DFT results

crystal; space group; method; RPBE E_ads(N2, molecular) [eV]
(001)-oriented orthorhombic WRh surface; Pmma; RPBE; -0.07